Calculated properties

Crystal & Space group & System & Method & Result \\
\hline
Sr2TiSnO6 & I4/m & +2.4% biaxial strain in the (001) plane & MACE-MPA-0 (machine-learned potential) & volume per atom 13.3 Å³ per atom \\
Al$_{6}$AsSb$_{5}$ & P3m1 & in the unit cell of Ga$_{6}$AsSb$_{5}$ & DFT (LDA) & calculated smallest valence-to-conduction band gap at the same k-point 0.464 eV \\